compound, system, theory, Hirshfeld charge on Ta [e], minimum Hirshfeld charge on a single Cl atom [e], highest q_Hirshfeld among the Cl atoms [e], least positive Hirshfeld charge on one isopropoxo ligand [e], most positive Hirshfeld charge on one isopropoxo ligand [e], Hirshfeld atomic spin population of tantalum
gaseous TaCl3(OiPr)2⁺, "doublet, cation of: trichlorodiisopropoxotantalum", ωB97X-D3(BJ), 0.77, -0.09, 0.06, 0.09, 0.12, 0.01